- Br2ISc [No. 194], on the lattice of TlBr2I: MACE-MPA-0 (machine-learned potential) (remark: without LO-TO splitting) top optical phonon 156 cm⁻¹
- Ge5O3Zr [No. 157]: SevenNet-0 (machine-learned potential) (remark: doubtful: it relaxed to a cell whose proportions differ from the given one's by over 8%; without LO-TO splitting) top optical phonon 527 cm⁻¹
- CsCuSe [No. 63], -2.4% uniaxial strain along [100]: HSE06 (remark: without LO-TO splitting) top optical phonon 324 cm⁻¹
- AlLuMgO4 [No. 74], -1% uniaxial strain along [010]: PBEsol (remark: without LO-TO splitting) top optical phonon 658 cm⁻¹